formula; symmetry; system; method; remark; result
B2 BeNi; -; -; r²SCAN; -; atomic volume 8.7 Å3/atom
Sr2ZrSnO6; I4/m, no. 87; biaxial ε_∥ = -0.8%, (100) plane; rigid-ion Morse (force field); -; "strain energy E_s 1.755 meV/atom; average in-plane stress (tensile positive) -2.590 GPa"
In2AlP3; P3m1, no. 156; -; LDA; -; atomic volume 23.0 Å3/atom
ThSe2; Pnma, no. 62; -; optB88-vdW; -; theoretical electronic band gap 0.67 eV
ScCu2InO4; P-3m1, no. 164; biaxial ε_∥ = -2%, (0001) plane; PBE; -; "lattice parameter along the a axis 3.236 angstrom; unit-cell parameter c 11.72 angstrom; crystallographic density D_x 5.483 g/cm^3; average nearest-neighbor distance ⟨d_NN⟩ 1.925 angstrom; shortest Cu–neighbor distance in the first coordination shell 1.842 angstrom; longest Cu bond length in the first coordination shell 1.860 angstrom"
MgSnO2; P21/m, no. 11; -; r²SCAN0; -; theoretical minimum vertical band gap 4.040 eV
Si2GeO6; C222, no. 21; -; PBE+D2; -; theoretical electronic band gap 4.77 eV
ScBi2FeO6; R3, no. 146; -1.5% uniaxial deformation along [0001]; optB88-vdW; not the ground state; magnetic moment per atom 0.50 μB per atom